crystal	system	theory	remark	result
amorphous HfO2 with 6.7 OH/nm²	reaction C4H9S* → C4H8 + S* + H* at a full inhibitor layer of butanethiol (bound by BuSH + OH* → C4H9S* + H2O; 3.3 per nm²), simulation cell cross-section 1.19 nm²	transition-state theory on rev-vdW-DF2//r2SCAN+rVV10	r2SCAN+rVV10 missed its lab check on layers' densities and losses; one patch of a glass that a learned potential made; with estimated vibrations	log10 of the net rate per site in s⁻¹ at 150 °C, ignoring competing reactions -9.6; log10 of the net rate per site in s⁻¹ at 250 °C, ignoring competing reactions -5.4; log10 of the net rate per site in s⁻¹ at 350 °C, ignoring competing reactions -2.5; log10 of the net rate per site in s⁻¹ at 450 °C, ignoring competing reactions -0.4
alpha-cristobalite SiO2(101) with 4.9 surface hydroxyls per nm² present as single silanols	reaction O-H* + Ru(EtCp)2 → O-Ru(EtCp)* + EtCpH (Ru(EtCp)2 = bis(ethylcyclopentadienyl)ruthenium) at a full inhibitor layer of (dimethylamino)trimethylsilane (bound by SiMe3(NMe2) + H* → SiC3H9* + C2H7N; 2.5 per nm²), cell footprint 1.63 nm², gas pressure set to 10 Pa	transition-state theory on ωB97M-V//r2SCAN+rVV10	not checked against measurements; a higher saddle may lie on the way; with estimated vibrations	log10 of the net rate per site in s⁻¹ at 150 °C, ignoring competing reactions -42.1; log10 of the net rate per site in s⁻¹ at 250 °C, ignoring competing reactions -34.7; log10 of the net rate per site in s⁻¹ at 350 °C, ignoring competing reactions -29.6
amorphous Si3N4 film surface with NH2 and NH site densities of 4.3 and 4.3 nm⁻², respectively	reaction EtSH → SEt* + H* (by S-H scission, opening one of the surface's Si-N bonds; EtSH = ethanethiol), cell footprint 1.16 nm², gas pressure set to 10 Pa	transition-state theory on rev-vdW-DF2//r2SCAN+rVV10	this method missed its lab check on sticking probabilities; its edge-sharing tetrahedra may be unusually reactive; one patch of a glass that a learned potential made; the product can fall back, so it assumes a further step that takes 1 s; the slab has a lower form; with estimated vibrations	log10 of the net rate per site in s⁻¹ at 150 °C, ignoring competing reactions -8.9; log10 of the net rate per site in s⁻¹ at 250 °C, ignoring competing reactions -9.9; log10 of the net rate per site in s⁻¹ at 350 °C, ignoring competing reactions -10.5; log10 of the net rate per site in s⁻¹ at 450 °C, ignoring competing reactions -10.9
bare W(110)	reaction MoCl5 → MoCl4* + Cl* at a full inhibitor layer of diethyl sulfide (bound by Et2S → C2H5S* + C2H5*; 2.7 per nm²), less one molecule per cell,, 1.48 nm² cell, gas at 10 Pa	transition-state theory on rev-vdW-DF2//r2SCAN+rVV10	not checked against measurements; no saddle was found; the inhibitors move aside, over an unknown barrier; the product can fall back, so it assumes a further step that takes 1 s; the products lie above the transition state; with estimated vibrations	log10 of the net rate per site in s⁻¹ at 250 °C, ignoring competing reactions -3.9; log10 of the net rate per site in s⁻¹ at 400 °C, ignoring competing reactions -3.0; log10 of the net rate per site in s⁻¹ at 550 °C, ignoring competing reactions -2.5
bare Cu(111)	reaction [C2H5O]* + RuCp2 → C5H5* + [C2H5O]Ru(C5H5) (RuCp2 = bis(cyclopentadienyl)ruthenium) at a full inhibitor layer of ethanol (bound by EtOH → C2H5O* + ½ H2; 4.7 per nm²), 1.48 nm² cell, gas at 10 Pa	transition-state theory on rev-vdW-DF2//r2SCAN+rVV10	not checked against measurements; a lower path may exist; an inhibitor lifts off the surface, over an unknown barrier; from a constrained structure, not a true saddle; the true top may be higher; with estimated vibrations	log10 of the net rate per site in s⁻¹ at 150 °C, ignoring competing reactions -29.3; log10 of the net rate per site in s⁻¹ at 250 °C, ignoring competing reactions -23.6; log10 of the net rate per site in s⁻¹ at 350 °C, ignoring competing reactions -19.8
amorphous Al2O3 with 7.2 OH/nm²	reaction OH* + tBuCOOH → O2CtBu* + H2O (tBuCOOH = pivalic acid), cell footprint 1.11 nm², gas pressure set to 10 Pa	transition-state theory on ωB97M-V//r2SCAN+rVV10	r2SCAN+rVV10 missed its lab check on sticking probabilities; includes a surface proton's move; one patch of a glass that a learned potential made; other bonds change too; the slab has a lower form; with estimated vibrations	log10 of the net rate per site in s⁻¹ at 150 °C, ignoring competing reactions 2.3; log10 of the net rate per site in s⁻¹ at 250 °C, ignoring competing reactions 4.2; log10 of the net rate per site in s⁻¹ at 350 °C, ignoring competing reactions 4.1; log10 of the net rate per site in s⁻¹ at 450 °C, ignoring competing reactions 3.9
clean Ru(0001) surface	reaction Ti(NMe2)4 → C8H23N4Ti* + H* (by C-H scission; Ti(NMe2)4 = tetrakis(dimethylamido)titanium) at a full inhibitor layer of acetic acid (bound by AcOH → C2H3O2* + ½ H2; 7.6 per nm²), less one molecule per cell,, cell footprint 1.57 nm², gas pressure set to 10 Pa	transition-state theory on optB88-vdW//r2SCAN+rVV10	not checked against measurements; a product has no bond to the surface, and might desorb; assumes that the H is carried off; with estimated vibrations	log10 of the net rate per site in s⁻¹ at 150 °C, ignoring competing reactions -13.0; log10 of the net rate per site in s⁻¹ at 250 °C, ignoring competing reactions -11.8; log10 of the net rate per site in s⁻¹ at 350 °C, ignoring competing reactions -11.0
amorphous TiO2 with 4.1 OH/nm²	reaction Hf(MeCp)2Me(OMe) → Hf(MeCp)2(OMe)* + Me* (Hf(MeCp)2Me(OMe) = methoxo(methyl)bis(methylcyclopentadienyl)hafnium), cell footprint 1.46 nm², gas pressure set to 10 Pa	transition-state theory on r2SCAN+rVV10	this method missed its lab check on sticking probabilities; a lower path may exist; one patch of a glass that a learned potential made; the product can fall back, so it assumes a further step that takes 1 s; the saddle covers only part of the step; with estimated vibrations	log10 of the net rate per site in s⁻¹ at 150 °C, ignoring competing reactions -1.2; log10 of the net rate per site in s⁻¹ at 250 °C, ignoring competing reactions -4.2; log10 of the net rate per site in s⁻¹ at 350 °C, ignoring competing reactions -6.4; log10 of the net rate per site in s⁻¹ at 450 °C, ignoring competing reactions -8.0